{"formula": "ZnInGaO4", "sg": "R3m, #160", "case": "indium-site gadolinium (Gd(In)), ordered supercell, charge state 0, isotropic average", "xc": "PBEsol (partly with r²SCAN force constants) + T-matrix and Boltzmann transport", "remark": "the same calculation in r2SCAN missed its lab check; the real, disordered material conducts heat much less well", "lattice thermal conductivity at 300 K for a defect concentration of 1 × 10¹⁷ cm⁻³ [W/mK]": 22.7, "lattice thermal conductivity (LTC) with 1 × 10^18 defects/cm^3 at T = 300 K [W/mK]": 22.7, "k_L (300 K, defect conc. 1e19 cm⁻³) [W/mK]": 22.5, "κ_ph (T = 300 K, N_def = 1 × 10²⁰ cm⁻³) [W/mK]": 20.7, "κ_L at 300 K with 1 × 10²¹ defects/cm³ [W/mK]": 15.1}
{"formula": "BN", "sg": "F-43m", "case": "interstitial Mo, neutral", "xc": "r²SCAN + T-matrix and Boltzmann transport", "remark": "this method missed its lab check; rough, as it's largely extrapolated to long waves", "κ_L at 300 K with 1 × 10²¹ defects/cm³ [W/mK]": 46.8}